Calculated properties

Q: What does transition-state theory on rev-vdW-DF2//r²SCAN+rVV10 give for tricarbonyl(trimethylenemethane)ruthenium adsorbed on a full inhibitor layer of aniline (bound by aniline → C6H6N* + ½ H2; 3.9 per nm²), less one molecule per cell, on clean (100) facet of Cu (1.01 nm² surface unit cell, gas-phase pressure of 10 Pa) (remark: not checked against measurements; with estimated vibrations)?
A: The log₁₀ of the equilibrium fractional surface coverage of the undissociated molecule at 250 °C, reactions excluded is -8.9.

Task: estimate the transition-state theory on rev-vdW-DF2//r²SCAN+rVV10 result for MoO2Cl2 adsorbed on a full inhibitor layer of 3-hexyne (bound by hexyne + H* → C6H11*; 2.8 per nm²), less one molecule per cell, on model of the native oxide film on cobalt, wurtzite CoO(0001) with bridging OH at a surface density of 5.7 nm⁻² (1.40 nm² surface unit cell, gas-phase pressure of 10 Pa) (remark: not checked against measurements; this method nearly closes the oxide's gap; with estimated vibrations).
Answer: log₁₀ of the equilibrium fractional surface coverage of the undissociated molecule at 400 °C, reactions excluded -0.1

Task: estimate the transition-state theory on ωB97M-V//r²SCAN+rVV10 result for bis(ethylcyclopentadienyl)ruthenium adsorbed on a full inhibitor layer of aniline (bound by aniline → C6H6N* + H*; 2.7 per nm²) on bare amorphous Al2O3 (1.11 nm² cell, gas at 10 Pa) (remark: not checked against measurements; one patch of a glass that a learned potential made; with estimated vibrations).
Answer: log₁₀ of the equilibrium fractional surface coverage of the undissociated molecule at 250 °C, reactions excluded -0.4

Task: estimate the transition-state theory on r²SCAN+rVV10 result for dicarbonyl(methylcyclopentadienyl)(nitrosyl)molybdenum adsorbed on a full inhibitor layer of butanethiol (bound by BuSH → C4H9S* + ½ H2; 6.1 per nm²), less one molecule per cell, on clean (110) facet of W (1.48 nm² surface unit cell, gas-phase pressure of 10 Pa) (remark: not checked against measurements; it binds more strongly between the inhibitors; the reference layer relaxed to a lower form; with estimated vibrations).
Answer: log₁₀ of the equilibrium fractional surface coverage of the undissociated molecule at 250 °C, reactions excluded -8.6

Q: What does transition-state theory on HSE06-D3(BJ)//r²SCAN+rVV10 give for trichloro(cyclopentadienyl)hafnium adsorbed on a full inhibitor layer of acetylacetone (enol) (bound by Hacac + OH* → C5H7O2* + H2O; 3.3 per nm²), less one molecule per cell, on amorphous HfO2 with 6.7 OH per nm² (1.19 nm² cell, gas at 10 Pa) (remark: not checked against measurements; one patch of a glass that a learned potential made; with estimated vibrations)?
A: The log₁₀ of the equilibrium fractional surface coverage of the undissociated molecule at 250 °C, reactions excluded is -8.5.

Q: What does transition-state theory on r²SCAN+rVV10 give for Mo(CO)6 adsorbed on a full inhibitor layer of octylphosphonic acid (bound by OctPO3H2 + OH* → PC8H18O3* + H2O; 4.1 per nm²) on amorphous SiO2 with 4.1 OH per nm² (1.45 nm² cell, gas at 10 Pa) (remark: not checked against measurements; one patch of a glass that a learned potential made; the slab has a lower form; with estimated vibrations)?
A: The log₁₀ of the equilibrium fractional surface coverage of the undissociated molecule at 250 °C, reactions excluded is -8.5.

Q: What does transition-state theory on r²SCAN+rVV10 give for H2 adsorbed on amorphous Ta2O5 with 4.7 OH per nm² after the reaction O-H* + MoO2(acac)2 → O-MoO2(acac)* + Hacac (1.27 nm² surface unit cell, gas-phase pressure of 10 Pa) (remark: not checked against measurements; one patch of a glass that a learned potential made; the precursor's own reaction is doubtful; the reference surface relaxed to a lower form; the slab has a lower form)?
A: The log₁₀ of the equilibrium fractional surface coverage of the undissociated molecule at 250 °C, reactions excluded is -7.8.

Task: estimate the transition-state theory on optB88-vdW//r²SCAN+rVV10 result for HfCl4 adsorbed on a full inhibitor layer of butylphosphonic acid (bound by BuPO3H2 → PC4H10O3* + ½ H2; 4.8 per nm²), less one molecule per cell, on clean (111) facet of Pt (1.67 nm² surface unit cell, gas-phase pressure of 10 Pa) (remark: not checked against measurements; the reference layer relaxed to a lower form; with estimated vibrations).
Answer: log₁₀ of the equilibrium fractional surface coverage of the undissociated molecule at 250 °C, reactions excluded 0.0

Q: What does transition-state theory on rev-vdW-DF2//r²SCAN+rVV10 give for MoF6 adsorbed on a full inhibitor layer of butylphosphonic acid (bound by BuPO3H2 → PC4H10O3* + ½ H2; 5.9 per nm²) on clean (110) facet of Mo (1.54 nm² surface unit cell, gas-phase pressure of 10 Pa) (remark: not checked against measurements; each molecule is taken to wait as the bound ion; the adsorbed precursor is ionized, so this holds only at about one per cell; with estimated vibrations)?
A: The log₁₀ of the equilibrium fractional surface coverage of the undissociated molecule at 400 °C, reactions excluded is -2.5.

Q: What does transition-state theory on optB88-vdW//r²SCAN+rVV10 give for TiI4 adsorbed on a full inhibitor layer of aniline (bound by aniline → C6H6N* + ½ H2; 1.9 per nm²) on clean (0001) facet of Ru (1.57 nm² surface unit cell, gas-phase pressure of 10 Pa) (remark: not checked against measurements; with estimated vibrations)?
A: The log₁₀ of the equilibrium fractional surface coverage of the undissociated molecule at 400 °C, reactions excluded is 0.0.

Q: What does transition-state theory on optB88-vdW//r²SCAN+rVV10 give for bis(ethylcyclopentadienyl)ruthenium adsorbed on a full inhibitor layer of (3-aminopropyl)triethoxysilane (bound by APTES → SiC9H22NO3* + H*; 1.7 per nm²) on a-Si3N4 slab terminated by NH2 (4.3 nm⁻²) and NH (4.3 nm⁻²) (1.16 nm² surface unit cell, gas-phase pressure of 10 Pa) (remark: not checked against measurements; one patch of a glass that a learned potential made; the reference layer relaxed to a lower form; the slab has a lower form; with estimated vibrations)?
A: The log₁₀ of the equilibrium fractional surface coverage of the undissociated molecule at 250 °C, reactions excluded is -3.8.

Task: estimate the transition-state theory on rev-vdW-DF2//r²SCAN+rVV10 result for bis(N,N'-diisopropylacetamidinato)manganese adsorbed on clean TiN (100) facet (1.78 nm² surface unit cell, gas-phase pressure of 10 Pa) (remark: not checked against measurements).
Answer: log₁₀ of the equilibrium fractional surface coverage of the undissociated molecule at 250 °C, reactions excluded -0.3

Q: What does transition-state theory on rev-vdW-DF2//r²SCAN+rVV10 give for HfCl4 adsorbed on a full inhibitor layer of pyridine (bound by pyridine → pyridine*; 1.9 per nm²), less one molecule per cell, on amorphous-like RuO2 layer on Ru(0001) with 3.8 surface OH per nm² (modelling Ru's native oxide) (1.57 nm² surface unit cell, gas-phase pressure of 10 Pa) (remark: not checked against measurements; a better pose may have been missed; its electronic state is in doubt; one patch of a glass that a learned potential made; with estimated vibrations)?
A: The log₁₀ of the equilibrium fractional surface coverage of the undissociated molecule at 250 °C, reactions excluded is 0.0.

Task: estimate the transition-state theory on rev-vdW-DF2//r²SCAN+rVV10 result for tricarbonyl(trimethylenemethane)ruthenium adsorbed on a full inhibitor layer of (dimethylamino)trimethylsilane (bound by SiMe3(NMe2) + H* → SiC3H9* + C2H7N; 3.4 per nm²), less one molecule per cell, on Si(100)(2×1) saturated with one OH/H pair per dimer (all OH on one side of the row) (1.18 nm² surface unit cell, gas-phase pressure of 10 Pa) (remark: not checked against measurements; with estimated vibrations).
Answer: log₁₀ of the equilibrium fractional surface coverage of the undissociated molecule at 250 °C, reactions excluded -7.8

Task: estimate the transition-state theory on HSE06-D3(BJ)//r²SCAN+rVV10 result for H2 adsorbed on amorphous MoO3 with 4.1 OH per nm² (a model of molybdenum's native oxide), carrying the product of O-H* + MoO2Br2 → O-MoO2Br* + HBr (1.46 nm² cell, gas at 10 Pa) (remark: not checked against measurements; one patch of a glass that a learned potential made; the precursor's own reaction is doubtful).
Answer: log₁₀ of the equilibrium fractional surface coverage of the undissociated molecule at 250 °C, reactions excluded -6.9

Q: What does transition-state theory on rev-vdW-DF2//r²SCAN+rVV10 give for HfCl4 adsorbed on a full inhibitor layer of butanethiol (bound by BuSH → C4H9S* + ½ H2; 6.5 per nm²) on bare NiAl(110) (0.92 nm² cell, gas at 10 Pa) (remark: not checked against measurements; with estimated vibrations)?
A: The log₁₀ of the equilibrium fractional surface coverage of the undissociated molecule at 250 °C, reactions excluded is -10.6.